{"compound": "Ta₄N₅", "space_group": "I4/m", "method": "DFT (r2SCAN)", "bulk modulus K [GPa]": 313}